{"compound": "amorphous SiO2 with 4.1 OH/nm²", "system": "band of the antisymmetric C-H stretch of CH2 bonded to C and N (the higher in wavenumber of 2 such; one mode per cell) at the reacting site before the step O-H* + (O)2Hf(NEtMe)2* → (O)3Hf(NEtMe)* + HNEtMe (earlier: Hf(NEtMe)4 binds at O-H and loses NEtMe as HNEtMe, then the grafted group loses NEtMe as HNEtMe to another O-H), 1.5 nm² per periodic cell", "method": "r²SCAN+rVV10", "remark": "not checked against measurements; one small patch, and a learned potential made the glass", "infrared intensity per cell for polarization perpendicular to the surface [km/mol]": 0.7}